Computed values

We ran r2SCAN+U on a (01-1) slab of SrMgV(PO4)2 (space group #2) and found that its IP is 4.2 eV.

We ran r2SCAN on a (100) slab of Sr3Ga4O9 (space group #2) and found that its IP is 5.3 eV.

When a (11-24) slab of CaCuSb (space group #194) is calculated with r2SCAN, the IP is 3.9 eV.

When the (10-1) surface of Ca3Ga2P4 (space group C2/c) is calculated with r2SCAN, the IP is 4.1 eV.

When the (100) surface of Mg2SnSe4 (space group Pnma) is calculated with r2SCAN+rVV10, the IP is 6.5 eV.

We ran r2SCAN on the (112) surface of Al2AsP (space group P-4m2) and found that its IP is 5.8 eV.

When the (100) surface of Ba3TiO5 (space group I4/mcm) is calculated with r2SCAN, the IP is 2.6 eV.

When the (11-20) surface of Mg4TeSe3 (space group R3m) is calculated with r2SCAN+rVV10, the IP is 5.9 eV.

When a (110) slab of Ca2GaPN4 (space group #31) is calculated with r2SCAN, the IP is 2.8 eV.

We ran r2SCAN on a (10-1) slab of LaNb3O9 (space group #11) and found that its IP is 7.1 eV.

We ran r2SCAN on a (210) slab of tetragonal BaTiO3 and found that its IP is 5.6 eV.

We ran r2SCAN on a (112) slab of ordered InSb0.5As0.5 (space group #115) and found that its IP is 4.9 eV.